Computed values

| Formula | Space group | Case | Theory | Remark | Substitutional energy [eV] |
|---|---|---|---|---|---|
| Al2 Ca1 La1 Si2 | P-3m1, #164 | substitutional Na on the Ca site, 1 in 4 | PBEsol | - | 1.6 |
| HMnNiO3 | Cmc21 | Ag substituting for Mn, 1 in 4 | PBEsol | - | 3.9 |
| Ge1 Ni2 Sr1 | P6₃/mmc, #194 | substitutional Cu on the Ni site, 1 in 16 | r2SCAN+rVV10 | - | 0.2 |
| Ti₂GaC MAX phase | - | substitutional Pb on the Ti site, 1 in 16 | PBEsol | - | 4.9 |
| La2ScRh4P3 | P-4m2 | Sb substituting for P (8-fold site), 1 in 12 | HSE06 | doubtful: it includes the strain energy of another functional's geometry | 0.5 |
| rhombohedral perovskite LaCuO₃ | - | substitutional Br on the Cu site, 1 in 8 | r2SCAN-L | doubtful: it includes the strain energy of another functional's geometry | 3.9 |
| Sc6ZrSe8 | I4/mmm | Te substituting for Se (6-fold site), 1 in 16 | HSE06 | - | 1.3 |
| Ge2 Se10 Sn3 | P-3m1, #164 | substitutional Pb on the Sn site (site 2 of 2), 1 in 9 | optB88-vdW | doubtful: it includes the strain energy of another functional's geometry | 0.9 |
| Fe4 Ga1 Sc1 | F-43m, #216 | substitutional Nb on the Sc site, 1 in 4 | PBEsol | - | 0.1 |
| Rb2 S1 Sb2 Se3 | P1, #1 | substitutional P on the Se site (site 1 of 3), 1 in 12 | MS-B86bl | doubtful: it includes the strain energy of another functional's geometry | 1.8 |
| Ag2 As1 S4 Zn1 | I-4, #82 | substitutional Si on the As site, 1 in 4 | PBEsol | - | -2.4 |
| Ag3 N1 O3 Se1 | R3c, #161 | substitutional Sn on the N site, 1 in 4 | PBEsol | - | -0.6 |
| Cd4Hg3S6Se | P1 | Sb substituting for S (site 6 of 6), 1 in 12 | HSE06 | doubtful: it includes the strain energy of another functional's geometry | 2.2 |
| B1 Pt2 Sr1 | P3₂12, #153 | substitutional C on the B site, 1 in 9 | HSE06 | - | 1.6 |
| NbRu2Al | Fm-3m | Ca substituting for Nb, 1 in 8 | AM05 | doubtful: it includes the strain energy of another functional's geometry | 3.1 |
| hcp Mg | - | substitutional Ag atom, 1 in 36 | r2SCAN+D3(BJ) | doubtful: it includes the strain energy of another functional's geometry | -0.2 |
| double perovskite Ba₂ScSbO₆ | - | substitutional P on the O site, 1 in 24 | r2SCAN+D3(BJ)-ATM | - | 8.1 |
| Al1 Rh1 U1 | P-62m, #189 | substitutional Ag on the Rh site (next to 6 Al and 3 U), 1 in 9 | PBEsol | - | 2.2 |
| Hf2 Si1 | I4/mcm, #140 | substitutional W on the Hf site, 1 in 16 | PBEsol | - | 0.9 |
| Bi2 Hf3 P2 Ti1 | P3m1, #156 | substitutional Ge on the Bi site (next to 6 Hf), 1 in 8 | PET-OMAD-S (machine-learned potential) | - | -0.4 |
| Mo3Cu4Al4 | Cm | Co substituting for Cu (site 4 of 4), 1 in 12 | AM05 | doubtful: it includes the strain energy of another functional's geometry | -0.2 |
| As7 Ga8 P1 | I-42m, #121 | substitutional Ge on the Ga site (next to 3 As and 1 P), 1 in 16 | r²SCAN | doubtful | 1.7 |
| V5S4 | I4/m | Sn substituting for V (7-fold site), 1 in 15 | HSE06 | - | 5.6 |
| O6 Ru2 Sr1 | P-31m, #162 | substitutional Se on the O site, 1 in 18 | r²SCAN | doubtful: the cells may differ in a second way, such as a distortion that only some of them made, so their differences needn't come from the stated change | 2.4 |
| Ir4 Ta3 W1 | Pmmm, #47 | substitutional Pd on the Ir site (next to 4 Ir, 6 Ta and 2 W), 1 in 16 | MACE-MPA-0 (machine-learned potential) | - | 0.5 |
| S2 Sn1 Te2 Zr1 | - | substitutional P on the S site (next to 2 Sn and 1 Zr) in a sheet, 1 in 12 | SOGGA | - | 1.7 |
| Rh2 Sr3 Zn1 | R-3c, #167 | substitutional Ba on the Sr site, 1 in 12 | AM05 | doubtful: it includes the strain energy of another functional's geometry | 0.0 |
| Se10 Sn3 Ti2 | P-1, #2 | substitutional Ge on the Sn site (site 2 of 2), 1 in 6 | HSE06+D3(BJ) | doubtful: it includes the strain energy of another functional's geometry | 0.8 |
| Hg7 Se3 Te4 | Cm, #8 | substitutional Ag on the Hg site (site 6 of 7), 1 in 21 | LDA | doubtful: it includes the strain energy of another functional's geometry | 0.6 |
| Al4 Ir3 Ru3 Ti2 | Imm2, #44 | substitutional Rh on the Ir site (next to 6 Al, 4 Ir, 2 Ru and 2 Ti), 1 in 6 | MACE-MPA-0 (machine-learned potential) | - | -0.1 |
| Ni5Sb2 | P-1 | Sn substituting for Sb (10-fold site), 1 in 8 | r2SCAN+rVV10+SOC | doubtful: it includes the strain energy of another functional's geometry | 0.0 |
| L21 TaCo₂Al | - | substitutional Cr on the Al site, 1 in 8 | MACE-MPA-0 (machine-learned potential) | - | 2.0 |